MgY₃Ag₄ (P4/mmm, no. 123), Cu substituting for Ag, 1 in every 16 substituted by PET-OMat-S (machine-learned potential) => substitution energy E_sub 0.29 eV
Bi5SbTe9 (P3m1), Sn substituting for Bi (site 4 of 5), 1 in 15 by r2SCAN+D3(BJ)-ATM => substitution energy E_sub 0.32 eV
famatinite (Cu₃SbS₄), Na substituting for Cu (site 1 of 2), 1 in every 12 substituted by DFT-PBEsol => substitution energy E_sub -0.74 eV
Sr2AuCu (P21/m), Hf substituting for Sr (next to 3 Au and 4 Cu), 1 in 16 by BEEF-vdW (remark: doubtful: it includes the strain energy of another functional's geometry) => substitution energy E_sub 1.82 eV
Sc3Ir2Ga3 (P31m), La substituting for Sc, 1 in 9 by DFT-HSE06 => substitution energy E_sub 0.22 eV
Cu₂HgSiS₂Te₂ (C2, no. 5), Pb substituting for Cu, 1 in every 8 substituted by vdW-DF (remark: doubtful: it includes the strain energy of another functional's geometry) => substitution energy E_sub 0.28 eV
Ti2VMoC4 (R3m), Mn substituting for V, 1 in 4 by DFT-PBEsol => substitution energy E_sub 1.57 eV
YPd₆Ga₄ (P6̄m2, no. 187), Zn substituting for Ga (9-fold site), 1 in every 12 substituted by PET-OMat-S (machine-learned potential) => substitution energy E_sub 0.55 eV
BaAu (Pnma, no. 62), Cu substituting for Au, 1 in every 16 substituted by SevenNet-l3i5 (machine-learned potential) => substitution energy E_sub 1.41 eV
FeAuZn (P4/nmm, no. 129), Mo substituting for Fe, 1 in every 8 substituted by vdW-DF-cx (remark: doubtful: it includes the strain energy of another functional's geometry) => substitution energy E_sub 0.49 eV
TiPt₃Te₈ (P3̄m1, no. 164), Sb substituting for Pt (site 1 of 2), 1 in every 12 substituted by rVV10 => substitution energy E_sub 1.30 eV
NiAs-type TiSe (P63/mmc), Sc substituting for Ti, 1 in 18 by DFT-PBEsol => substitution energy E_sub -0.69 eV